First-principles data

RbK2NaCl4 (space group P2/m) was studied in rSCAN, where its V/N equals 30.0 Å^3/atom.